Compound & System & Functional & Remark & Activation barrier from the adsorbed reactant [eV] & Energy of the transition state relative to the gas-phase reactant [eV] \\
\hline
the reaction CH4* → CH3* + H* on Ir(100) & - & rev-vdW-DF2 & this method missed its lab check & 0.36 & 0.21 \\
reaction HMe-amd* → Me-amd* + H* on Al-terminated NiAl(100) & HMe-amd: N,N'-dimethylacetamidine, Me-amd: N,N'-dimethylacetamidinate & optB88-vdW//rev-vdW-DF2 & the same calculation in rev-vdW-DF2 missed its lab check & 1.04 & -2.25 \\